Formula & Space group & Functional & Remark & Result \\
\hline
Sc$_{3}$Fe$_{5}$Co & #164 & r2SCAN & - & highest magnetic moment on any atom 2.61 Bohr magnetons; net magnetization 0.91 T; spin polarization ratio at the Fermi energy (absolute value) 16 %; lowest energy among non-FM spin configurations, referenced to FM 143 meV per magnetic atom \\
Ti$_{4}$NbOs & #12 & r2SCAN & the magnetic order is undecided & highest magnetic moment on any atom 0.09 Bohr magnetons; net magnetization 0.03 T; spin polarization ratio at the Fermi energy (absolute value) 3 %; lowest energy among non-FM spin configurations, referenced to FM 0.0 meV per magnetic atom \\
SrMn(PO$_{4}$)$_{2}$ & #12 & r2SCAN+U & - & highest magnetic moment on any atom 2.54 Bohr magnetons; net magnetization 0.00 T; lowest energy among non-FM spin configurations, referenced to FM -5 meV per magnetic atom \\
Y$_{7}$Pt$_{3}$ & #186 & r2SCAN & - & highest magnetic moment on any atom 0.21 Bohr magnetons; net magnetization 0.11 T; spin polarization ratio at the Fermi energy (absolute value) 24 % \\
Mn$_{3}$Al$_{2}$B$_{4}$ & #71 & r2SCAN & - & highest magnetic moment on any atom 2.63 Bohr magnetons; net magnetization 0.00 T; spin polarization ratio at the Fermi energy (absolute value) 0.00 %; lowest energy among non-FM spin configurations, referenced to FM -75.2 meV per magnetic atom \\
BaMnO$_{2}$ & #152 & r2SCAN+U & - & highest magnetic moment on any atom 3.81 Bohr magnetons; net magnetization 0.00 T; lowest energy among non-FM spin configurations, referenced to FM -86 meV per magnetic atom \\
KLaFe$_{2}$Co$_{2}$As$_{4}$ & #115 & r2SCAN & - & highest magnetic moment on any atom 2.79 Bohr magnetons; net magnetization 0.00 T; spin polarization ratio at the Fermi energy (absolute value) 0.00 % \\
SrTiO$_{2}$F & #62 & r2SCAN & - & highest magnetic moment on any atom 0.67 Bohr magnetons; net magnetization 0.00 T; lowest energy among non-FM spin configurations, referenced to FM -9 meV per magnetic atom \\
W$_{2}$Co$_{3}$Ru$_{3}$ & #6 & r2SCAN & - & highest magnetic moment on any atom 1.34 Bohr magnetons; net magnetization 0.00 T; spin polarization ratio at the Fermi energy (absolute value) 0.00 % \\
In$_{2}$Si$_{5}$N$_{8}$ & #31 & r2SCAN & - & highest magnetic moment on any atom 0.10 Bohr magnetons; net magnetization 0.00 T; lowest energy among non-FM spin configurations, referenced to FM 23 meV per magnetic atom \\
Ba$_{3}$Si & #63 & r2SCAN+rVV10 & - & highest magnetic moment on any atom 0.08 Bohr magnetons; net magnetization 0.00 T \\
BaNiO2 & P3121, #152 & r2SCAN+U & - & highest magnetic moment on any atom 1.59 Bohr magnetons; net magnetization 0.35 T; lowest energy among non-FM spin configurations, referenced to FM 3 meV per magnetic atom \\